Compound  Space group  System  Method  Average DOS within approximately ±0.2 eV of the Fermi level [states/eV per atom]  Mean Fermi speed [10⁵ m/s]
hexagonal MoHfN<sub>2</sub>  P-6m2  at 15 GPa  DFT-r2SCAN  0.252  2.463